Computed values

According to LAK + Landauer transport, the Σ49 (853)[-111] symmetric tilt grain boundary in fcc Cu (remark: the same calculation in r2SCAN missed its lab check) has a specific resistance of 0.170 fΩ m², a mean electron reflection probability of 16.2 % and a Landauer conductance per area of 0.9518 ×10¹⁵ S/m².
At the r²SCAN + Landauer transport level, the C54 TiSi2(001) / C11b WSi2(110) junction (listed from the bottom up, strained by up to 2.7%, close-packed rows parallel, with a the shortest axis and c the longest) (remark: this method missed its lab check on sharp joins of pure metals; an idealized interface; sensitive to the cell, as the crystal has few channels) shows a specific resistance of 8.80 fΩ m², a mean electron reflection probability (incident from the lower TiSi2) of 86.6 %, a mean electron reflection probability (incident from the upper WSi2) of 43.9 % and a Landauer conductance per area of 0.07411 ×10¹⁵ S/m².